Calculated properties

| formula | space group | system | theory | remark | result |
|---|---|---|---|---|---|
| Ir₄CuFeSe₈ | No. 216 | uniaxially strained by +1% along [001] | DFT (PBE) | not the ground state | density of states within about 0.4 eV of the Fermi level 0.490 states/eV per atom; spin polarisation near the Fermi level -15.90 %; largest spin moment on one atom 3.013 μB; energy relative to the unstrained cell 0.629 meV/atom; uniaxial stress, positive in tension 0.995 GPa |
| ReMo₃S₇Te | No. 8 | (100) in-plane biaxial strain of +2.25%, no out-of-plane cell relaxation | PBE+D3(BJ) | - | density of states within about 0.4 eV of the Fermi level 0.256 states/eV per atom; energy relative to the unstrained cell 11.80 meV/atom; mean in-plane stress, positive in tension 4.505 GPa |
| NbO₂ | No. 205 | - | SCAN | - | density of states within about 0.4 eV of the Fermi level 0.793 states/eV per atom |
| FeW | No. 65 | - | r2SCAN meta-GGA | - | density of states within about 0.4 eV of the Fermi level 0.651 states/eV per atom; largest spin moment on one atom 2.442 μB |
| Zr₂SSe₂Te | No. 156 | - | DFT-LDA | - | density of states within about 0.4 eV of the Fermi level 0.484 states/eV per atom |
| CrVAs2Cl2 | P-6m2 | -0.5% uniaxial strain along [11-20] | DFT-LDA | doubtful | density of states within about 0.4 eV of the Fermi level 0.646 states/eV per atom |
| Al₈BC₅ | No. 166 | uniaxially strained by +0.8% along [0001] | DFT (PBEsol) | doubtful | density of states within about 0.4 eV of the Fermi level 0.159 states/eV per atom |
| SnIn₃Pd₈ | No. 187 | at 8 GPa | r2SCAN meta-GGA | - | density of states within about 0.4 eV of the Fermi level 0.347 states/eV per atom |
| TiMoS₄ | No. 164 | - | optB88-vdW | - | density of states within about 0.4 eV of the Fermi level 0.197 states/eV per atom |
| Sb | No. 64 | at 2 GPa | DFT-LDA | - | density of states within about 0.4 eV of the Fermi level 0.350 states/eV per atom |
| Sn₃CuHf₅ | No. 193 | - | DFT (PBE) | - | density of states within about 0.4 eV of the Fermi level 0.702 states/eV per atom |
| NbCrN₂ | No. 123 | - | WC | - | density of states within about 0.4 eV of the Fermi level 0.455 states/eV per atom; spin polarisation near the Fermi level 0.71 %; largest spin moment on one atom 2.212 μB |
| Cu₅Mo | No. 167 | - | DFT-LDA | - | density of states within about 0.4 eV of the Fermi level 0.764 states/eV per atom |
| PbSiGe₂ | No. 156 | - | LAK | - | density of states within about 0.4 eV of the Fermi level 0.113 states/eV per atom |
| Zr₂NbSiO₈ | No. 82 | - | DFT-LDA | doubtful | density of states within about 0.4 eV of the Fermi level 0.314 states/eV per atom |
| Mn₄LiO₈ | No. 166 | - | DFT (PBEsol) | doubtful | density of states within about 0.4 eV of the Fermi level 0.308 states/eV per atom; spin polarisation near the Fermi level -99.21 % |
| NbW₃S₈ | No. 187 | +3% (0001) biaxial strain | PBE+D3(BJ) | doubtful | density of states within about 0.4 eV of the Fermi level 0.191 states/eV per atom |
| W₂NbTa | No. 10 | - | r2SCAN meta-GGA | - | density of states within about 0.4 eV of the Fermi level 0.685 states/eV per atom |
| Ta₂TiHfSi₈ | No. 6 | -3.6% (001) biaxial strain | DFT (PBEsol) | - | density of states within about 0.4 eV of the Fermi level 0.393 states/eV per atom |
| PdSe | No. 84 | - | AM05 | - | density of states within about 0.4 eV of the Fermi level 0.224 states/eV per atom |
| Ni8GeSi7 | Pm | +1.5% uniaxial strain along [100] | DFT (PBEsol) | - | density of states within about 0.4 eV of the Fermi level 0.274 states/eV per atom; uniaxial stress, positive in tension 2.503 GPa |
| ZrNb₂N₃ | No. 10 | in the Hf₂ZrN₃ lattice | DFT (PBEsol) | - | density of states within about 0.4 eV of the Fermi level 0.445 states/eV per atom |
| GeSi₉C₂ | No. 6 | - | DFT-LDA | - | density of states within about 0.4 eV of the Fermi level 0.099 states/eV per atom |
| Ti₂NbHfO₈ | No. 47 | at 16 GPa | AM05 | - | density of states within about 0.4 eV of the Fermi level 0.375 states/eV per atom |